{"formula": "AgLi2SbBr6", "sg": "R3, #146", "xc": "r²SCAN+rVV10", "energy above hull [meV/atom]": 21, "cohesive energy [eV/atom]": 2.84, "density [g/cm³]": 4.56, "formation energy with spin-orbit coupling [eV/atom]": -1.019}
{"formula": "YAgS2", "sg": "P-421m", "xc": "r2SCAN", "energy above hull [meV/atom]": 0.0, "cohesive energy [eV/atom]": 4.79, "density [g/cm³]": 4.94}